DFT results

Formula & Symmetry & Case & Functional & Remark & Result \\
\hline
beta-gallium(III) oxide & - & S_O & DFT-HSE06 & S_O(+4) may not be converged; the host may rearrange around S_O(+4) & metastable (+3/+4) level relative to the valence band maximum 1.83 eV; metastable (+3/+4) level's depth below the conduction band minimum 2.35 eV \\
baddeleyite-type hafnia & - & (C_O + Hᵢ) complex & DFT-HSE06 & - & metastable (+3/+4) level relative to the valence band maximum 1.51 eV; metastable (+3/+4) level's depth below the conduction band minimum 4.18 eV; metastable (+2/+3) level relative to the valence band maximum 2.64 eV; metastable (+2/+3) level's depth below the conduction band minimum 3.04 eV; metastable (+1/+2) level relative to the valence band maximum 2.44 eV; metastable (+1/+2) level's depth below the conduction band minimum 3.25 eV \\
anatase titania & I4₁/amd, #141 & (Al_Ti + Mg_Ti) complex & DFT-HSE06 & - & metastable (-2/-1) level relative to the valence band maximum 1.71 eV; metastable (-2/-1) level's depth below the conduction band minimum 1.94 eV; metastable (-3/-2) level relative to the valence band maximum 1.13 eV; metastable (-3/-2) level's depth below the conduction band minimum 2.52 eV \\
IGZO & P2/m, #10 & (V_Zn + Hᵢ) complex, atomically ordered alloy & DFT-r2SCAN & - & metastable acceptor ionization energy (-1/0) 0.15 eV \\
hafnon (hafnium orthosilicate) & - & (F_O + N_O) complex & DFT-HSE06 & - & metastable (+3/+4) level relative to the valence band maximum 0.21 eV; metastable (+3/+4) level's depth below the conduction band minimum 7.03 eV; metastable acceptor ionization energy (-1/0) 6.74 eV; metastable (-1/0) level's depth below the conduction band minimum 0.50 eV \\
quartz (silicon dioxide) & P3₂21, #154 & (Mg_Si + S_O) complex & DFT-r2SCAN & Mg_Si–S_O(+1) may not be converged & metastable (+1/+2) level relative to the valence band maximum 1.55 eV; metastable (0/+1) level relative to the valence band maximum 1.85 eV \\
alpha-aluminum oxide & R3̄c, #167 & (N_O + Y_Al) complex & PBE0 & the host may rearrange around N_O–Y_Al(+3) & metastable (+2/+3) level relative to the valence band maximum 1.53 eV \\
hexagonal lanthana & - & Zr_La & PBE0 & a level of Zr_La(0) may be missing & metastable (0/+1) level relative to the valence band maximum 5.18 eV; metastable acceptor ionization energy (-1/0) 5.19 eV \\
zinc-blende InP & F-43m & O on P's site next to S on P's site & DFT-HSE06 & the host may rearrange around O_P–S_P(0) & metastable (0/+1) level relative to the valence band maximum 0.85 eV; metastable donor ionization energy (0/+1) 0.51 eV \\
monoclinic ZrO2 & P21/c & Cl on O's site next to N on O's site & DFT-HSE06 & - & metastable (+3/+4) level relative to the valence band maximum 1.24 eV; metastable (+3/+4) level's depth below the conduction band minimum 3.97 eV; metastable (0/+1) level relative to the valence band maximum 1.53 eV; metastable donor ionization energy (0/+1) 3.67 eV \\
wurtzite beryllia & - & (F_O + Hᵢ) complex & DFT-HSE06 & - & metastable (-2/-1) level relative to the valence band maximum 8.01 eV; metastable (-2/-1) level's depth below the conduction band minimum 1.57 eV; metastable (-3/-2) level relative to the valence band maximum 9.52 eV; metastable (-3/-2) level's depth below the conduction band minimum 0.05 eV \\
zircon (ZrSiO₄) & - & (P_Si + V_Si) complex & DFT-HSE06 & P_Si–v_Si can rearrange into a lower defect & metastable acceptor ionization energy (-1/0) 2.77 eV; metastable (-1/0) level's depth below the conduction band minimum 3.68 eV; metastable (-2/-1) level relative to the valence band maximum 2.55 eV; metastable (-2/-1) level's depth below the conduction band minimum 3.90 eV; metastable (-3/-2) level relative to the valence band maximum 2.49 eV; metastable (-3/-2) level's depth below the conduction band minimum 3.96 eV \\
wurtzite gallium(III) nitride & - & (F_N + F_N) complex & DFT-HSE06 & - & metastable (0/+1) level relative to the valence band maximum 2.35 eV; metastable donor ionization energy (0/+1) 0.85 eV \\
HfZrO4 & Pc & La on Zr's site next to Sc on Hf's site, an ordered alloy & DFT-HSE06 & - & metastable acceptor ionization energy (-1/0) 1.51 eV; metastable (-1/0) level's depth below the conduction band minimum 4.07 eV; metastable (-2/-1) level relative to the valence band maximum 1.04 eV; metastable (-2/-1) level's depth below the conduction band minimum 4.54 eV \\
rocksalt magnesia & - & (Ga_Mg + Ga_Mg) complex & DFT-HSE06 & - & metastable (-2/-1) level relative to the valence band maximum 5.77 eV; metastable (-2/-1) level's depth below the conduction band minimum 0.77 eV \\
CaF2 & Fm-3m & vacancy of Ca next to interstitial H & DFT-HSE06 & v_Ca–H_i(-3) may not be converged & metastable (-3/-2) level relative to the valence band maximum 6.72 eV; metastable (-3/-2) level's depth below the conduction band minimum 2.73 eV \\